PBEsol ΔSCF on HSE06 geometries run on Al2O3 on cation-terminated In0.5Ga0.5As(001), Ga atom (bonded to 1 O at 1.84 Å, 1 F at 1.87 Å and 2 As at 2.45 to 2.54 Å; bonded to the added F; 0.6 Å into the In0.5Ga0.5As from the interface) at a Ga dangling bond (backed by two As and one O) with added F (charge 0; at the interface) in a stack (remark: atoms' shifts narrowly missed their lab check; one small model of the interface; the alloy is an ordered stand-in) finished: ΔEB(Ga 2p) relative to the same atom in the defect-free system = 0.39 eV, Ga 2p chemical shift due to initial-state effects, relative to the same atom in the defect-free system = 0.14 eV, screening part of the defect-induced Ga 2p core-level shift (same atom, with vs. without the defect) = 0.25 eV
r2SCAN ΔSCF run on In-Ga-Zn oxide (amorphous, 1:4:1 metal atomic ratio), Ga atom (with a share of the trapped electrons; neighbours O at 1.91, 1.93 and 1.94 Å; nearest metal Ga at 2.52 Å; 1.52 Å from the defect) at an O vacancy (charge 0; the missing O was bonded to 2 Ga and 1 Zn; nearest metals Ga at 1.5 Å, Ga at 1.6 Å, Zn at 2.7 Å, Ga at 3.0 Å and Ga at 3.5 Å) (remark: not checked against measurements; a learned potential made the glass) finished: Ga 2p core-level shift (CLS) from the mean Ga binding energy in the pristine film = -0.05 eV
LAK ΔSCF on r2SCAN geometries run on amorphous oxide of Ga and Zn in the atomic ratio 1:1, Ga atom (neighbours O at 1.95, 1.96, 1.98 and 2.12 Å; H at 1.55 Å; nearest metal Ga at 2.82 Å; 1.55 Å from the defect) at interstitial H (charge -1; as H on metal; nearest metals Ga at 1.5 Å, Zn at 2.1 Å, Ga at 2.7 Å, Zn at 2.9 Å and Ga at 3.1 Å) (remark: not checked against measurements; a learned potential made the glass; usually not the lowest form at this charge; includes a lasting rearrangement of the glass; without the cell's charged background, about 0.2 eV higher per unit of positive charge) finished: Ga 2p core-level shift (CLS) from the mean Ga binding energy in the pristine film = -0.18 eV
HSE06 ΔSCF on r2SCAN geometries run on amorphous Ga-Zn oxide (Ga:Zn = 2:1), Ga atom (with a share of the trapped electrons; neighbours O at 1.84, 1.91 and 2.28 Å; nearest metal Zn at 2.36 Å; 3.2 Å from the defect) at interstitial H (charge -1; as a hydroxyl; nearest metals Ga at 2.4 Å, Zn at 2.5 Å, Zn at 2.6 Å, Zn at 2.6 Å and Ga at 2.7 Å) (remark: not checked against measurements; a learned potential made the glass; metals trap two of the electrons; includes a lasting rearrangement of the glass; without the cell's charged background, about 0.2 eV higher per unit of positive charge) finished: Ga 2p core-level shift (CLS) from the mean Ga binding energy in the pristine film = -0.41 eV
PBEsol ΔSCF on HSE06 geometries run on SiO2 on the polar faces of GaN, Ga atom (bonded to 2 N at 1.89 to 1.95 Å and 2 O at 1.96 to 2.00 Å; 2.0 Å from the defect's centre; 0.8 Å into the GaN from the interface at the Ga face (0001) of GaN) at an N vacancy (charge +1; 1.3 Å into the GaN from the interface at the Ga face (0001) of GaN) in a stack (remark: atoms' shifts narrowly missed their lab check; one small model of the interface; atoms move off their sites) finished: ΔBE(Ga 2p) vs. the interior average of defect-free GaN = 1.32 eV, Ga 2p initial-state shift with respect to the average binding energy in the interior of the GaN without the defect = 1.01 eV, core-hole screening term in the gallium 2p photoemission shift from the mean line inside the GaN before the defect is introduced = 0.31 eV
r2SCAN ΔSCF run on amorphous Ga-Zn oxide (Ga:Zn = 1:2), Ga atom (with a share of the trapped electrons; neighbours O at 1.88, 2.06, 2.07 and 2.12 Å; nearest metal Zn at 2.47 Å; 1.58 Å from the defect) at an O vacancy (charge 0; the missing O was bonded to 1 Ga and 2 Zn; nearest metals Zn at 1.3 Å, Ga at 1.6 Å, Zn at 2.2 Å, Zn at 3.4 Å and Ga at 3.4 Å) (remark: not checked against measurements; a learned potential made the glass) finished: Ga 2p core-level shift (CLS) from the mean Ga binding energy in the pristine film = -0.23 eV
LAK ΔSCF on r2SCAN geometries run on amorphous oxide of Ga and Zn in the atomic ratio 5:1, Ga atom (neighbours O at 1.84, 1.86, 1.87 and 1.94 Å; nearest metal Ga at 2.97 Å; 2.35 Å from the defect) at interstitial H (charge +1; as a hydroxyl; nearest metals Ga at 2.3 Å, Ga at 2.8 Å, Ga at 2.9 Å, Zn at 2.9 Å and Ga at 3.1 Å) (remark: not checked against measurements; a learned potential made the glass; without the cell's charged background, about 0.2 eV higher per unit of positive charge) finished: Ga 2p core-level shift (CLS) from the mean Ga binding energy in the pristine film = 0.50 eV
HSE06 ΔSCF on r2SCAN geometries run on amorphous oxide of In and Ga in the atomic ratio 1:2, Ga atom (neighbours O at 1.90, 1.98, 1.99, 2.00 and 2.00 Å; nearest metal Ga at 3.22 Å), defect-free, quenched sample 3 (remark: not checked against measurements; a learned potential made the glass) finished: Ga 2p core-level shift (CLS) from the mean Ga binding energy in the pristine film = 0.33 eV